First-principles data

Task: estimate the r²SCAN+D3(BJ) result for manganese palladium oxide (MnPdO4) (space group C2/m) (remark: doubtful).
Answer: average electron effective mass 0.97 m_e

Q: What does SCAN+rVV10 give for C3H8ClNO4 (space group P2_1/c)?
A: The average electron effective mass is 1.19 m_e.